{"compound": "TaN", "space_group": "P-6m2", "system": "cleavage through a sheet of Pd on Ta sites in the (10-10) plane, WC-type structure, 2.95 Pd per nm² or 1 per 4 primitive cells of the plane, neutral cell, cut between atomic planes 1.70 Å apart, with N outermost on one side and Ta on the other", "method": "r2SCAN+rVV10 on r2SCAN geometries", "remark": "not checked against measurements; r2SCAN probably overstates the clean faces' magnetism; the clean faces are a reconstruction, which may need heat to form", "segregation energy per Pd atom from the bulk to the relaxed fracture surface (negative for an embrittler) [eV]": -0.80, "relative change in relaxed cleavage energy compared with the pristine crystal [%]": -7.7, "relaxed work of separation W_sep (both surfaces combined) [J m⁻²]": 4.56}
{"compound": "cubic Rh", "space_group": "Fm-3m", "system": "(111) cleavage with Pd replacing Rh atoms at the fracture plane, Pd areal density 4.0 nm⁻², i.e. 1 per 4 in-plane primitive cells, uncharged cell, interlayer spacing 2.19 Å at the cut", "method": "r2SCAN+rVV10 on r2SCAN geometries", "remark": "the same calculation in r2SCAN missed its lab check; r2SCAN probably overstates the clean faces' magnetism", "segregation energy per Pd atom from the bulk to the relaxed fracture surface (negative for an embrittler) [eV]": -0.47, "relative change in relaxed cleavage energy compared with the pristine crystal [%]": -5.7}